formula	symmetry	functional	remark	result
trigonal VZr2S6	P-31m	HSE12s	doubtful: the run may have ended in a false, metastable or unconverged electronic or spin state	density of electronic states g(E) within roughly 0.4 eV on either side of the Fermi level 0.332 states/eV per atom; DOS spin polarization near EF 54.81 %; largest on-site spin moment 1.680 Bohr magnetons
hexagonal NbSe2	P63/mmc	r2SCAN+D3(BJ)	-	density of electronic states g(E) within roughly 0.4 eV on either side of the Fermi level 0.605 states/eV per atom
InBiS2	C2/m	HSE06	-	density of electronic states g(E) within roughly 0.4 eV on either side of the Fermi level 0.123 states/eV per atom
tetragonal NaAg2PoF	P4/mmm	HSE06	-	density of electronic states g(E) within roughly 0.4 eV on either side of the Fermi level 0.054 states/eV per atom